First-principles data

## Na₂LaAgB₂O₆ [P2₁/c, monoclinic], temperature: 800
PET-MAD corrected by r2SCAN, by classical dynamics results
mean linear thermal expansion from 300 K to 800 K in dynamics under a potential corrected by DFT: 20.6 10⁻⁶/K